the reaction NH3* → NH2* + H* on Ir(111) precovered with 1.9 (MeCp) per nm², 1.61 nm² cell by rev-vdW-DF2 (remark: this method missed its lab check on clean surfaces' barriers) → activation barrier from the adsorbed reactant 1.01 eV, reverse activation barrier from the separately adsorbed products 0.83 eV
*CH4 → *CH3 + *H on Mo3Si(110) (Si-terminated) by r²SCAN+rVV10//rev-vdW-DF2 (remark: the same calculation in rev-vdW-DF2 missed its lab check; the barrier may be too low, as DFT didn't follow the whole path) → activation barrier from the adsorbed reactant 1.12 eV, energy of the transition state relative to the gas-phase reactant 0.95 eV
reaction Mo(HN(CH3)2)(N(CH3)2)3(NH)* → Mo(N(CH3)2)3(NH)* + HN(CH3)2* on Mo/N-terminated β-Mo2N(001) by optB88-vdW//rev-vdW-DF2 (remark: the same calculation in rev-vdW-DF2 missed its lab check; the barrier may be too low, as DFT didn't follow the whole path; a much lower path may exist; the saddle is mainly another motion than the bond's breaking) → activation barrier from the adsorbed reactant 1.82 eV
reaction Si(CH3)2(OCH(CH2N(CH3)2)(CH3))* → Si(CH3)(OCH(CH2N(CH3)2)(CH3))* + CH3* on Cu(111) by optB88-vdW//rev-vdW-DF2 (remark: the same calculation in rev-vdW-DF2 missed its lab check) → activation barrier from the adsorbed reactant 1.17 eV
*CH3C(CH)OH → *CH3C(CH)O + *H on CoSi2(111) (Si-terminated) by optB88-vdW//rev-vdW-DF2 (remark: the same calculation in rev-vdW-DF2 missed its lab check) → activation barrier from the adsorbed reactant 0.49 eV
the reaction Al(N(CH3)2)2I* → Al(N(CH3)2)I* + N(CH3)2* on Al-terminated Al3Ta(110) by rev-vdW-DF2 (remark: this method missed its lab check) → activation barrier from the adsorbed reactant 0.95 eV, energy of the transition state relative to the gas-phase reactant -2.26 eV
elementary step CCHC(C)O* + * → CCHCC* + O* on Ru(10-11) by rev-vdW-DF2 (remark: this method missed its lab check) → activation barrier from the adsorbed reactant 1.14 eV
elementary step SiH2Br2* + * → SiHBr2* + H* on tetragonal WSi2(112) with Si termination by r²SCAN+rVV10//rev-vdW-DF2 (remark: the same calculation in rev-vdW-DF2 missed its lab check) → activation barrier from the adsorbed reactant 0.49 eV, energy of the transition state relative to the gas-phase reactant 0.01 eV
reaction cyclo[CH2CH2CH2CH2CH]* → cyclo[CH2CH2CH2CHCH]* + H* on Si-terminated C49-TiSi2(021) (axes a < c < b) by rev-vdW-DF2 (remark: this method missed its lab check; the barrier may be too low, as DFT didn't follow the whole path) → activation barrier from the adsorbed reactant 1.45 eV
the reaction SiCH3* → CH3* + Si* on Si-terminated ZrSi2(021) (axes c < a < b) by rev-vdW-DF2 (remark: this method missed its lab check) → activation barrier from the adsorbed reactant 1.68 eV
Ni(CH2CHCH2)(CH2CHCH)* fragmentation step giving Ni(CH2CHCH2)* + CH2CHCH* on a NiSi(111) slab with an Ni/Si mixed termination by rev-vdW-DF2 (remark: this method missed its lab check) → activation barrier from the adsorbed reactant 0.04 eV
elementary step MoHO2F* + * → MoO2F* + H* on Mo(110) by optB88-vdW//rev-vdW-DF2 (remark: the same calculation in rev-vdW-DF2 missed its lab check) → activation barrier from the adsorbed reactant 0.18 eV
Al(CH3)2Cl2(ads) → Al(CH3)2Cl(ads) + Cl(ads) on Al-terminated θ-phase CuAl2(001) by r²SCAN+rVV10//rev-vdW-DF2 (remark: the same calculation in rev-vdW-DF2 missed its lab check) → activation barrier from the adsorbed reactant 0.09 eV
the reaction Sc(CH3)Cp2* → ScCp2* + CH3* on Al/Sc-terminated Al3Sc(111) by r²SCAN+rVV10//rev-vdW-DF2 (remark: the same calculation in rev-vdW-DF2 missed its lab check; the barrier may be far too high, as the path may not begin at the reactant's lowest pose; the saddle is mainly another motion than the bond's breaking) → activation barrier from the adsorbed reactant 0.76 eV
breakup of surface-bound Ti(N(CH3)2)Cl2 into TiCl2 and N(CH3)2 adsorbates on aluminum-terminated gamma-TiAl(110) by RPBE//rev-vdW-DF2 (remark: may include the slab's own magnetism) → activation barrier from the adsorbed reactant 0.82 eV
the reaction MoH2Cp2* → MoH2(cyclo[CCHCHCHCH])(Cp)* + H* on Si-terminated tetragonal MoSi2(112) by rev-vdW-DF2 (remark: this method missed its lab check; the surface itself rearranges; the barrier may be too low, as DFT didn't follow the whole path; a much lower path may exist) → activation barrier from the adsorbed reactant 1.29 eV, energy of the transition state relative to the gas-phase reactant -0.05 eV
elementary step CH3C(CH)N* + * → CH3C(C)N* + H* on Co(0001) by r²SCAN+rVV10//rev-vdW-DF2 (remark: the same calculation in rev-vdW-DF2 missed its lab check) → activation barrier from the adsorbed reactant 0.91 eV
the reaction SiH3Cl* → SiH3* + Cl* on W(110) by RPBE//rev-vdW-DF2 (remark: it probably has a faster way to split; only an estimate, as no saddle converged) → activation barrier from the adsorbed reactant 0.43 eV, energy of the transition state relative to the gas-phase reactant -1.64 eV
elementary step CH3OH* → CH3* + OH* over Rh(111) in the presence of 6.0 preadsorbed CO species per nm², 1.01 nm² surface supercell by rev-vdW-DF2 (remark: this method missed its lab check on clean surfaces' barriers) → activation barrier from the adsorbed reactant 1.65 eV, reverse activation barrier from the separately adsorbed products 1.44 eV, energy of the transition state relative to the gas-phase reactant 0.56 eV, energy of the transition state less that on the clean surface, both relative to the gas -0.61 eV
AlFI(a) → AlF(a) + I(a) on NiAl(110)-Al/Ni by rev-vdW-DF2 (remark: this method missed its lab check) → activation barrier from the adsorbed reactant 0.15 eV
elementary step CH2COH* + * → CHCOH* + H* on Ni(111) by r²SCAN+rVV10//rev-vdW-DF2 (remark: the same calculation in rev-vdW-DF2 missed its lab check; the saddle is mainly another motion than the bond's breaking) → activation barrier from the adsorbed reactant 0.24 eV
*SiH2Br2 → *SiH2Br + *Br on TaSi2(10-12) (Si-terminated) by RPBE//rev-vdW-DF2 (remark: it probably has a faster way to split) → activation barrier from the adsorbed reactant 0.17 eV, energy of the transition state relative to the gas-phase reactant 0.15 eV
the reaction AlH(N(CH3)3)* → Al(N(CH3)3)* + H* on Al/Ir-terminated IrAl(110) by optB88-vdW//rev-vdW-DF2 (remark: the same calculation in rev-vdW-DF2 missed its lab check; a bond is so stretched that an adsorbate may be little more than its pieces) → activation barrier from the adsorbed reactant 0.10 eV
CH3NCH2(a) → CH3NCH(a) + H(a) on CoSi(100)-Co/Si by r²SCAN+rVV10//rev-vdW-DF2 (remark: the same calculation in rev-vdW-DF2 missed its lab check; the slab's lower magnetic state isn't used) → activation barrier from the adsorbed reactant 0.63 eV, energy of the transition state relative to the gas-phase reactant -1.49 eV